DFT results

formula, symmetry, system, method, remark, result
HfZrO4, Pc, "La on Hf's site next to a vacancy of O, polar orthorhombic phase, Hf and Zr in alternate (001) planes, charge +2, spin 1/2, on the O site with 2 Hf and 1 Zr at a mean 2.11 Å, about C1 symmetry, nucleus: Zr with 7 O at 2.05 to 2.23 Å, 3.16 Å from the atom with the most spin", PBEsol on HSE06 geometries, the defect's images may have set the spin's place, ⁹¹Zr quadrupole coupling constant C_Q 16.1 MHz; site spin magnetisation (Voronoi-cell integration) -0.005 electrons
monoclinic ZrO2, No. 14, "Ti_Zr–Hf_Zr pair, charge -1, spin 1/2, about C1 symmetry, nucleus: Zr with 7 O at 2.06 to 2.29 Å, 3.43 Å from the atom with the most spin", hybrid DFT (HSE06), not checked against measurements, ⁹¹Zr quadrupole coupling constant C_Q -20.2 MHz; electric field gradient asymmetry parameter 0.39
monoclinic HfO2, No. 14, "Zr_Hf–Sc_Hf pair, charge 0, spin 1/2, about C1 symmetry, nucleus: Zr with 7 O at 2.02 to 2.28 Å, part of the defect, 3.77 Å from the atom with the most spin", r2SCAN on HSE06 geometries, -, ⁹¹Zr quadrupole coupling constant C_Q -23.3 MHz; site spin magnetisation (Voronoi-cell integration) -0.002 electrons